Relaxed structures from a DFT study of these cases:
- solid Ce(C13H23)3 (C13H23 has SMILES C=C(C=C([CH2-])C(C)(C)C)C(C)(C)C); molecular crystal
- gaseous Ce(C13H23)3 (C13H23 has SMILES C=C(C=C([CH2-])C(C)(C)C)C(C)(C)C)

They can include metastable forms, forms that only their symmetry keeps from distorting, and reference structures, such as a clean host or a free molecule. Many lattices were held, and may come from another functional.

The crystal (Ce(C13H23)3), relaxed in rev-vdW-DF2 with the lattice free:
{"group": "P-1", "cell": {"a": 10.347, "b": 10.497, "c": 19.909, "alpha": 78.21, "beta": 87.4, "gamma": 61.31}, "sites": [["C", "2i", 0.0093, 0.3321, 0.2129], ["C", "2i", 0.0169, 0.6279, 0.7211], ["C", "2i", 0.0199, 0.6605, 0.5909], ["C", "2i", 0.0283, 0.6728, 0.1724], ["C", "2i", 0.0646, 0.2966, 0.3439], ["C", "2i", 0.0713, 0.5516, 0.9148], ["C", "2i", 0.0815, 0.7701, 0.569], ["C", "2i", 0.0818, 0.3207, 0.4686], ["C", "2i", 0.0958, 0.9333, 0.0946], ["C", "2i", 0.1101, 0.6114, 0.3323], ["C", "2i", 0.1213, 0.5869, 0.8424], ["C", "2i", 0.1406, 0.2242, 0.1946], ["C", "2i", 0.1429, 0.7194, 0.0408], ["C", "2i", 0.1493, 0.6961, 0.1719], ["C", "2i", 0.1521, 0.5023, 0.6026], ["C", "2i", 0.1828, 0.6951, 0.8424], ["C", "2i", 0.1869, 0.7632, 0.1017], ["C", "2i", 0.2021, 0.8349, 0.3656], ["C", "2i", 0.207, 0.0158, 0.6464], ["C", "2i", 0.2108, 0.1865, 0.3539], ["C", "2i", 0.2132, 0.6498, 0.3027], ["C", "2i", 0.2397, 0.6691, 0.2309], ["C", "2i", 0.249, 0.4416, 0.8278], ["C", "2i", 0.305, 0.6787, 0.3514], ["C", "2i", 0.3365, 0.949, 0.9027], ["C", "2i", 0.35, 0.7248, 0.0962], ["C", "2i", 0.3539, 0.5661, 0.4205], ["C", "2i", 0.3746, 0.9527, 0.6377], ["C", "2i", 0.3986, 0.1931, 0.051], ["C", "2i", 0.408, 0.0828, 0.6305], ["C", "2i", 0.4134, 0.894, 0.5704], ["C", "2i", 0.4367, 0.3533, 0.1427], ["C", "2i", 0.4435, 0.68, 0.3205], ["C", "2i", 0.4501, 0.8272, 0.7023], ["C", "2i", 0.4669, 0.6891, 0.7003], ["C", "2i", 0.479, 0.2054, 0.169], ["C", "2i", 0.484, 0.9681, 0.145], ["C", "2i", 0.4901, 0.8664, 0.7598], ["C", "2i", 0.4986, 0.8935, 0.8834], ["Ce", "2i", 0.2431, 0.393, 0.25], ["H", "2i", 0.0031, 0.3475, 0.0663], ["H", "2i", 0.0081, 0.1139, 0.4418], ["H", "2i", 0.0142, 0.4858, 0.9158], ["H", "2i", 0.0157, 0.3617, 0.5119], ["H", "2i", 0.0182, 0.6202, 0.3035], ["H", "2i", 0.0226, 0.7659, 0.0336], ["H", "2i", 0.0233, 0.0304, 0.9055], ["H", "2i", 0.0286, 0.3393, 0.7813], ["H", "2i", 0.0352, 0.3016, 0.8752], ["H", "2i", 0.0976, 0.5999, 0.3875], ["H", "2i", 0.0987, 0.7986, 0.8566], ["H", "2i", 0.1052, 0.8385, 0.3922], ["H", "2i", 0.1178, 0.9906, 0.0461], ["H", "2i", 0.1205, 0.416, 0.6223], ["H", "2i", 0.1251, 0.968, 0.1377], ["H", "2i", 0.1256, 0.5356, 0.7181], ["H", "2i", 0.143, 0.3826, 0.453], ["H", "2i", 0.1434, 0.7482, 0.5223], ["H", "2i", 0.144, 0.106, 0.6021], ["H", "2i", 0.1492, 0.201, 0.1432], ["H", "2i", 0.157, 0.7574, 0.6102], ["H", "2i", 0.1622, 0.9197, 0.3174], ["H", "2i", 0.1625, 0.2035, 0.4881], ["H", "2i", 0.1683, 0.4876, 0.9516], ["H", "2i", 0.1741, 0.9294, 0.6503], ["H", "2i", 0.1755, 0.062, 0.6932], ["H", "2i", 0.1793, 0.7624, 0.9928], ["H", "2i", 0.1941, 0.5979, 0.0476], ["H", "2i", 0.2026, 0.4816, 0.5533], ["H", "2i", 0.2133, 0.3608, 0.8221], ["H", "2i", 0.219, 0.7241, 0.7913], ["H", "2i", 0.2285, 0.1384, 0.2317], ["H", "2i", 0.2389, 0.4876, 0.6381], ["H", "2i", 0.2596, 0.569, 0.4492], ["H", "2i", 0.2599, 0.0152, 0.8571], ["H", "2i", 0.2618, 0.8656, 0.3981], ["H", "2i", 0.2637, 0.1363, 0.4055], ["H", "2i", 0.2696, 0.122, 0.3155], ["H", "2i", 0.2793, 0.6435, 0.8795], ["H", "2i", 0.2818, 0.2485, 0.0631], ["H", "2i", 0.3049, 0.4609, 0.7815], ["H", "2i", 0.3101, 0.0197, 0.941], ["H", "2i", 0.3172, 0.8548, 0.9246], ["H", "2i", 0.3323, 0.3897, 0.8713], ["H", "2i", 0.3342, 0.6866, 0.2191], ["H", "2i", 0.3529, 0.1629, 0.5822], ["H", "2i", 0.3617, 0.7839, 0.0458], ["H", "2i", 0.3644, 0.144, 0.6723], ["H", "2i", 0.3669, 0.9879, 0.5259], ["H", "2i", 0.3677, 0.8206, 0.5657], ["H", "2i", 0.3735, 0.9958, 0.1631], ["H", "2i", 0.3885, 0.7614, 0.1351], ["H", "2i", 0.4128, 0.116, 0.0176], ["H", "2i", 0.4146, 0.3987, 0.0877], ["H", "2i", 0.416, 0.7727, 0.276], ["H", "2i", 0.4169, 0.5932, 0.453], ["H", "2i", 0.4233, 0.2782, 0.0206], ["H", "2i", 0.4242, 0.4517, 0.4134], ["H", "2i", 0.4244, 0.6056, 0.0997], ["H", "2i", 0.43, 0.671, 0.6545], ["H", "2i", 0.4333, 0.1097, 0.813], ["H", "2i", 0.4525, 0.4231, 0.1715], ["H", "2i", 0.466, 0.1674, 0.4335], ["H", "2i", 0.4734, 0.9526, 0.3712], ["H", "2i", 0.4742, 0.9788, 0.7495], ["H", "2i", 0.481, 0.4245, 0.6955], ["H", "2i", 0.4851, 0.6041, 0.7462], ["H", "2i", 0.4963, 0.3049, 0.6403], ["H", "2i", 0.4984, 0.0926, 0.8966]]}

A free molecule (39 C, 1 Ce and 69 H atoms), relaxed in rev-vdW-DF2:
109
pbc="F F F"
H 4.365 3.484 -0.383
H 4.167 2.067 -1.422
H 3.502 2.046 0.228
H 1.699 4.448 -2.914
H 3.006 3.287 -3.261
H 3.366 4.8 -2.378
H 1.603 3.951 0.808
H 1.07 4.979 -0.55
H 2.743 5.057 0.015
H -1.755 4.741 -0.828
H -2.362 3.616 0.417
H -3.495 4.531 -0.6
H -4.725 2.717 -1.279
H -3.77 1.432 -0.489
H -4.096 1.37 -2.236
H -1.816 4.151 -3.261
H -3.591 4.212 -3.063
H -2.82 2.795 -3.835
H 3.836 1.063 2.795
H 3.546 -0.462 1.927
H 4.312 -0.468 3.54
H 2.956 0.368 5.581
H 1.199 0.645 5.414
H 2.352 1.781 4.666
H 2.88 -1.915 4.598
H 1.896 -2.282 3.166
H 1.123 -1.748 4.682
H -3.474 1.289 4.092
H -2.316 0.348 5.067
H -4.001 -0.22 4.895
H -3.725 -1.076 1.21
H -4.427 0.366 1.981
H -4.778 -1.236 2.643
H -3.358 -2.441 3.983
H -1.703 -1.987 4.404
H -2.069 -2.617 2.775
H 3.734 -2.353 -3.691
H 2.448 -1.166 -3.387
H 2.045 -2.873 -3.715
H 2.375 -4.648 -1.98
H 3.381 -4.33 -0.544
H 4.113 -4.286 -2.175
H 4.958 -1.865 -1.812
H 4.392 -2.084 -0.151
H 3.859 -0.663 -1.08
H -2.844 -4.874 -2.861
H -2.445 -4.822 -1.118
H -1.141 -4.945 -2.327
H -2.504 -2.879 -4.306
H -0.78 -3.112 -3.993
H -1.517 -1.501 -3.778
H -3.412 -1.277 -1.796
H -3.871 -2.782 -0.966
H -4.132 -2.633 -2.709
H 1.073 0.33 -2.559
H 2.781 0.865 -2.2
H -0.596 0.189 -2.723
H -2.405 0.427 -2.711
H 2.266 2.021 2.025
H 0.502 2.229 1.608
H -1.168 2.088 1.444
H -2.92 1.583 1.513
H 2.732 -2.229 0.942
H 0.929 -2.348 1.197
H -2.454 -2.667 0.431
H -0.741 -2.489 1.033
H -0.227 3.485 -0.68
H -0.231 -1.178 3.35
H 0.458 -2.307 -2.67
C 3.667 2.678 -0.657
C 2.622 3.998 -2.515
C 1.902 4.37 -0.163
C -2.533 3.996 -0.6
C -3.862 2.043 -1.399
C -2.711 3.548 -3.041
C 3.539 0.012 2.919
C 2.168 0.72 4.895
C 1.993 -1.603 4.025
C -3.165 0.27 4.369
C -3.99 -0.624 2.177
C -2.441 -1.977 3.588
C 2.757 -2.206 -3.206
C 3.21 -4.043 -1.592
C 4.088 -1.737 -1.149
C -2.123 -4.493 -2.118
C -1.677 -2.58 -3.643
C -3.441 -2.372 -1.892
C 2.347 3.291 -1.167
C -2.59 2.874 -1.653
C 2.166 -0.132 3.604
C -2.771 -0.549 3.118
C 2.892 -2.533 -1.707
C -2.045 -2.95 -2.194
C 1.719 1.024 -2.024
C -1.44 0.757 -2.335
C 1.276 1.572 2
C -1.883 1.305 1.689
C 1.743 -2.196 0.491
C -1.416 -2.462 0.179
C -0.096 2.548 -1.209
C -0.255 -0.243 2.8
C 0.351 -2.304 -1.59
C 1.272 2.212 -1.475
C -1.311 1.994 -1.73
C 1.007 0.432 2.736
C -1.576 0.214 2.481
C 1.596 -2.317 -0.879
C -0.988 -2.535 -1.134
Ce 0 0 0
